Formula & Case & Theory & Remark & Result \\
\hline
β-Si3N4(0001) with 6.0 OH/nm² and 6.0 NH/nm² & Mo(CO)6 adsorbed, 10 Pa gas pressure, 1.50 nm² cell & transition-state theory on ωB97M-V//r2SCAN+rVV10 & not checked against measurements; the slab has a lower form & log10 of the equilibrium site occupancy (fraction of sites) by the intact molecule at 250 °C, neglecting reactions -7.3 \\
clean W(110) & bis(ethylbenzene)molybdenum adsorbed on a full inhibitor layer of aniline (bound by aniline → C6H6N* + ½ H2; 2.0 per nm²), less one molecule per cell,, 10 Pa gas pressure, 1.48 nm² cell & transition-state theory on optB88-vdW//r2SCAN+rVV10 & not checked against measurements; a structure isn't fully relaxed; with estimated vibrations & log10 of the equilibrium site occupancy (fraction of sites) by the intact molecule at 250 °C, neglecting reactions 0.0 \\
amorphous Al2O3 with 7.2 OH per nm² & octylphosphonic acid adsorbed, 2.22 nm² cell, gas at 10 Pa & transition-state theory on r2SCAN+rVV10 & not checked against measurements; includes a surface proton's move; one patch of a glass that a learned potential made; the slab has a lower form & log10 of the equilibrium site occupancy (fraction of sites) by the intact molecule at 250 °C, neglecting reactions 0.0 \\
amorphous HfO2 with 6.7 OH per nm² & 1,2-ethanedithiol adsorbed, 1.19 nm² cell, gas at 10 Pa & transition-state theory on optB88-vdW//r2SCAN+rVV10 & not checked against measurements; one patch of a glass that a learned potential made & log10 of the equilibrium site occupancy (fraction of sites) by the intact molecule at 250 °C, neglecting reactions -1.8 \\
methylated amorphous SiO2 (a model of SiOCH), with 2.8 Si-CH3 and 1.4 OH per nm² & trimethylaluminium adsorbed, 1.45 nm² cell, gas at 10 Pa & transition-state theory on rev-vdW-DF2//r2SCAN+rVV10 & not checked against measurements; one patch of a glass that a learned potential made; the slab may have a lower form & log10 of the equilibrium site occupancy (fraction of sites) by the intact molecule at 250 °C, neglecting reactions -6.3 \\
Ru(0001) with 1 ML of H in fcc hollow sites & aniline adsorbed, 10 Pa gas pressure, 1.01 nm² cell & transition-state theory on r2SCAN+rVV10 & not checked against measurements & log10 of the equilibrium site occupancy (fraction of sites) by the intact molecule at 250 °C, neglecting reactions -5.4 \\
bare TiN(100) & MoCl5 adsorbed on a full inhibitor layer of acetylacetone (enol) (bound by Hacac → C5H7O2* + ½ H2; 3.4 per nm²), less one molecule per cell,, 1.78 nm² cell, gas at 10 Pa & transition-state theory on r2SCAN+rVV10 & not checked against measurements; with estimated vibrations & log10 of the equilibrium site occupancy (fraction of sites) by the intact molecule at 400 °C, neglecting reactions 0.0 \\
clean Pt(111) & tricarbonyl(trimethylenemethane)ruthenium adsorbed on a full inhibitor layer of bis(dimethylamino)dimethylsilane (bound by SiMe2(NMe2)2 → SiC6H17N2* + ½ H2; 1.2 per nm²), less one molecule per cell,, 10 Pa gas pressure, 1.67 nm² cell & transition-state theory on optB88-vdW//r2SCAN+rVV10 & not checked against measurements; with estimated vibrations & log10 of the equilibrium site occupancy (fraction of sites) by the intact molecule at 250 °C, neglecting reactions 0.0 \\